Au3BiSe4 (space group I-42m), in the Ag3BiSe4 lattice / r2SCAN meta-GGA / density of states within about 0.2 eV of the Fermi energy 0.631 states/eV per atom
C4H20B4Cl2N2O6 (space group P-1), under 1 GPa pressure / rVV10 (remark: doubtful) / hole effective mass mh* harmonically averaged over directions 5.732 m_e
B3Hf2 (space group Cmcm) / PET-OMat-S (machine-learned potential) (remark: without LO-TO splitting) / highest-frequency Γ mode without LO–TO splitting 757 cm^-1
MoPt14V (space group Imm2) / PET-OMat-S (machine-learned potential) / volume 15.5 Å³ per atom
Pb5Se7SnZn (space group R3m), under 3 GPa pressure / TPSS / calculated band gap 0.00 eV
Ca2Ag2ZnNi7 (space group Pm) / r2SCAN+rVV10 / volume 13.9 Å³ per atom
O8Se3Te (space group Pm), +1% uniaxial strain parallel to [010] / vdW-DF3-opt2 / calculated min. direct gap 3.469 eV
BaFeO6S (space group P312) / HSE06 hybrid DFT / ΔHf -1.60 eV atom⁻¹
Li2SSe2Si (space group Cmc21) / MACE-MPA-0 (machine-learned potential) / wavenumber of the lowest-lying optical phonon at the Brillouin zone centre (negative if imaginary) 58.17 cm^-1
LiO6OsSc2 (space group P21/c), biaxial ε∥ = +1.5%, (001) plane / evGW0@r2SCAN / calculated band gap 2.17 eV
Ag2Ta (space group P6422) / rev-vdW-DF2 (remark: doubtful: it includes the strain energy of another functional's geometry) / ΔHf 0.57 eV atom⁻¹
Cs2InSb (space group P21/m), -1% uniaxial strain parallel to [010] / r2SCAN meta-GGA / volume 49.4 Å³ per atom
Au3C6N6NaPd (space group P312), under 8 GPa pressure / r2SCAN meta-GGA (remark: doubtful: the average over energy may be far from the value at the Fermi level itself, and can even change the other way) / density of states within about 0.4 eV of the Fermi energy 0.333 states/eV per atom
W2Rh4CuNi (space group P4/nmm) / BEEF-vdW / density of states within about 0.4 eV of the Fermi energy 0.722 states/eV per atom
MgS4Ta2 (space group Imm2) / SevenNet-0 (machine-learned potential) / incompressibility 96 GPa
Sb2Zn3 (space group C2/m), biaxial ε∥ = +1.2%, (010) plane / r2SCAN meta-GGA (remark: doubtful: the average over energy may be far from the value at the Fermi level itself, and can even change the other way) / density of states within about 0.2 eV of the Fermi energy 0.023 states/eV per atom
HgCdSTe (space group R3m) / optB88-vdW / wavenumber of the lowest-lying optical phonon at the Brillouin zone centre (negative if imaginary) 17.82 cm^-1
ordered Zr0.5Ti0.5N (space group C2), biaxial ε∥ = -1.5%, (010) plane / r2SCAN meta-GGA / longest Ti bond length in the first coordination shell 2.268 Å / εzz (z normal to the (010) plane) 1.052 %
PtSe2 (space group Pa-3) / r2SCAN+rVV10 / ΔHf -0.23 eV atom⁻¹
CrCuGa2Ir2Zr2 (space group P-4m2) / DFT (PBEsol) / ΔHf -0.50 eV atom⁻¹
Ag2Al2Co (space group Imm2) / mBEEF / density of states within about 0.2 eV of the Fermi energy 0.391 states/eV per atom
Cs2GeCl2At2 (space group I4/mmm) / SCAN / volume 40.0 Å³ per atom
TaZnAl2 (space group I-4m2) / HSE06 hybrid DFT / incompressibility 134 GPa
BiNbO6Sn2 (space group R3) / r2SCAN+rVV10 / volume 17.5 Å³ per atom